First-principles data

With transition-state theory on optB88-vdW//r²SCAN+rVV10, we obtain for the reaction HfCl4 → HfCl3* + Cl* at a full inhibitor layer of diethyl sulfide (bound by Et2S → C2H5S* + C2H5*; 2.7 per nm²) on bare W(110) (1.48 nm² cell, gas at 10 Pa) (remark: not checked against measurements; from a constrained structure, not a true saddle; the product can fall back, so it assumes a further step that takes 1 s; the top may be a constrained point on the way into the layer; with estimated vibrations) a log10 of the net rate per site in s⁻¹ at 150 °C, ignoring competing reactions of -5.9, a log10 of the net rate per site in s⁻¹ at 250 °C, ignoring competing reactions of -7.4 and a log10 of the net rate per site in s⁻¹ at 350 °C, ignoring competing reactions of -8.5.

Calculations on the reaction Ge-H* + SiH2Cl2 → Ge-Cl* + SiH3Cl on H-terminated Ge(100)-(2×1), one H per surface dimer atom (lateral cell area 1.28 nm², under 10 Pa of gas) with transition-state theory on ωB97M-V//r²SCAN+rVV10 (remark: r2SCAN+rVV10 missed its lab check on sticking probabilities) yield a log10 of the net rate per site in s⁻¹ at 150 °C, ignoring competing reactions of -13.9, a log10 of the net rate per site in s⁻¹ at 250 °C, ignoring competing reactions of -11.1, a log10 of the net rate per site in s⁻¹ at 350 °C, ignoring competing reactions of -9.2 and a log10 of the net rate per site in s⁻¹ at 450 °C, ignoring competing reactions of -7.8.